Calculated properties

Compound, Space group, Case, Theory, Remark, Energy of formation [eV per atom], experiment
Zr2ScLaP4, P21/m, 2:2 superlattice, SG4, -, -1.47, -
Ag3Cu3Ti2, P21/m, 2:2 superlattice, DFT-LDA, doubtful: it includes the strain energy of another functional's geometry, 0.04, -
IrAgBa2S4, Amm2, 2:2 superlattice, r2SCAN+rVV10, -, -1.30, -
AlB2-type CrB2, P6/mmm, -, SevenNet-0 (machine-learned potential), -, -0.41, formation enthalpy -129.8 kJ/mol (hexagonal)
MoS2, R-3m, -, rev-vdW-DF2, -, -0.78, MoS2 (P63/mmc): formation enthalpy -276.01 kJ/mol (298 K)
CuTiAu4, C2/m, 2:2 superlattice, DFT (PBEsol), -, -0.22, -
TlAlPAs, Pmm2, -, MS1, -, -0.21, -
RhMn3Ti4, P4/mmm, -, LAK, doubtful: it includes the strain energy of another functional's geometry, -0.10, -